{"compound": "(110) Y2AuAg3 surface", "space_group": "P4mm, #99", "system": "7.8 Å thick film", "method": "r2SCAN+SOC", "remark": "doubtful: it includes the strain energy of another functional's geometry", "surface energy σ [J/m²]": 1.03}
{"compound": "BaCaBiBr", "space_group": "R-3m, #166", "method": "optB86b-vdW", "theoretical maximum gap around the Fermi energy [eV]": 1.823, "theoretical energy of the lowest unoccupied state relative to the highest occupied state [eV]": 1.823}